Sn3Ge (tin germanide) (P-4m2), pair of Ge_Sn and Sn_Ge antisite defects, charge: 0 by r2SCAN -> formation energy of a close antisite pair -0.14 eV
AlB2-type manganese diboride, pair of B_Mn and Mn_B antisite defects, charge: 0 by r2SCAN (remark: ends as another defect, in which an exchanged atom lies far from the site that it was given) -> formation energy of a close antisite pair 6.02 eV
CoGa3 (P42/mnm), Co and Ga on each other's sites, charge: 0 by r2SCAN -> formation energy of a close antisite pair 2.31 eV
S1 Sc2 Se2 (C2/m), pair of S_Se and Se_S antisite defects, charge: 0 by r2SCAN -> formation energy of a close antisite pair 0.03 eV
Zr-Ni-Sn compound ZrNi4Sn (F-43m), pair of Ni_Sn and Sn_Ni antisite defects, charge: 0 by r2SCAN -> formation energy of a close antisite pair 0.84 eV
LaPt2B (P6222), B and Pt on each other's sites, charge: 0 by r2SCAN -> formation energy of a close antisite pair 2.26 eV
ZnFeSn2O6 (zinc iron tin oxide) (P1), pair of Fe_Zn and Zn_Fe antisite defects, charge: 0 by r2SCAN+U -> formation energy of a close antisite pair 0.00 eV
Ni-Cu compound NiCu3 (I4/mmm), pair of Cu_Ni and Ni_Cu antisite defects, charge: 0 by r2SCAN -> formation energy of a close antisite pair -0.03 eV
skutterudite cobalt triphosphide, pair of Co_P and P_Co antisite defects, charge: 0 by r2SCAN -> formation energy of a close antisite pair 4.88 eV
B2 ScZn, pair of Sc_Zn and Zn_Sc antisite defects, charge: 0 by r2SCAN -> formation energy of a close antisite pair 2.12 eV
Sr5Ir3O12 (P-62m), Ir and Sr on each other's sites, charge: 0 by r2SCAN -> formation energy of a close antisite pair 3.48 eV
InSb(P2O7)2 (Pna21), In and Sb on each other's sites, charge: 0 by r2SCAN -> formation energy of a close antisite pair 1.26 eV